Simulation summary

LaYCu₂O₂Te₂ (P4mm)
functional: r²SCAN
effective mass of electrons: 1.10 m_0

SiSeS (C2/m)
functional: r2SCAN+rVV10
electron effective mass in a direction tilted 17 degrees from the perpendicular to the ab plane: 0.53 m_0
electron effective mass at 17° from the a axis: 0.84 m_0
electron effective mass along [010]: 2.6 m_0